{"compound": "interstitial H in a-InGaZnO₄ at a reduced density of 5.24 g/cm³", "system": "average over 3 sites with 1 In and 1 Ga in the first cation shell of the hydroxyl O", "method": "HSE06", "remark": "a learned potential made the glass; not checked against measurements", "minimum single-hop proton migration barrier to another O, q = +1 [eV]": 0.84}